DFT results

According to r²SCAN, Ba2Sr3Al6 in P-6m2 has a bulk modulus of 33 GPa.
At the r²SCAN+U level, Y2CrSbO7 in Imma shows a bulk modulus of 193 GPa.
At the r²SCAN level, CaMg7Al5 in Imm2 shows a bulk modulus of 52 GPa.
According to r²SCAN+rVV10, SbBO3 in P21/c has a bulk modulus of 37 GPa.
According to r²SCAN, Ca5TaN4F2 in Amm2 has a bulk modulus of 72 GPa.
According to r²SCAN, HfIrPdAl in F-43m has a bulk modulus of 200 GPa.
At the r²SCAN+rVV10 level, La2SnSb in Cmcm shows a bulk modulus of 58 GPa.
At the r²SCAN level, La2CoCuAg in P21/m shows a bulk modulus of 53 GPa.
At the r²SCAN level, Ba5Hf2N6 in P-1 shows a bulk modulus of 62 GPa.
At the r²SCAN+rVV10 level, Hg4BeSe5 in I-4 shows a bulk modulus of 58 GPa.
According to r²SCAN, Sc5Co4Zn in P4/mmm has a bulk modulus of 94 GPa.
At the r²SCAN level, Mo3S4 in R-3 shows a bulk modulus of 71 GPa.